DFT results

Crystal	Symmetry	Case	Theory	Remark	Result	expt.
Al₃Se₅TeTl₃	Cm	titanium-on-aluminum substitution (site 3 of 3), 1 in every 9 substituted	LDA	-	calculated gap between the highest occupied and lowest unoccupied levels 0.000 eV	-
CHfNNb	P4/mmm	neutral vacancy on the nitrogen sublattice, +1.5% biaxial strain in the (001) plane of the ordered structure, 32-atom supercell, referenced to the pure elements	PBEsol	-	defect formation energy 3.33 eV	-
MgSn3O4	I4mm	sheet, 1 layer	rev-vdW-DF2	-	calculated bandgap 2.50 eV	-
zincite (OZn)	-	(101̄0) facet, 5.6 Å thick layer	RPBE+D3	doubtful: it includes the strain energy of another functional's geometry	surface energy per unit area 1.15 J/m²	-
O₂Si	I4₁/amd	(100) facet, 5.3 Å thick layer	PBE+D3	-	ionization energy 6.78 eV	O2Si (amorphous): ionisation energy 9.4 eV
Ge₂O₁₂SiSn₃	P2	-	optB88-vdW	doubtful: it includes the strain energy of another functional's geometry	formation enthalpy -1.59 eV atom⁻¹	-
N₃NbTa₅	Cm	phosphorus-on-nitrogen substitution (site 2 of 2), 1 in every 9 substituted	AM05	-	average DOS within approximately ±0.4 eV of the Fermi level 0.414 states/eV per atom	-
zincblende TeZn	-	(110) facet, 10.9 Å thick layer	PBE	-	electron affinity 3.59 eV	TeZn (zincblende, F-43m): electron affinity 3.53 eV (300 K)
AlGaNP	P3m1	(112̄0) facet, 3.5 Å thick layer	PBE	-	electron affinity 3.21 eV	-
C₄Ge₂Si₅Sn	P3m1	-	PBEsol	-	formation enthalpy 0.33 eV atom⁻¹	-
akimotoite (MgSiO3)	R-3	(10-11) surface, 7.9 Å film	PBEsol	doubtful: it includes the strain energy of another functional's geometry	surface energy per unit area 1.78 J/m²	-
Li2S3	Cmc21	-	MACE-MPA-0 (machine-learned potential)	-	incompressibility 18 GPa	-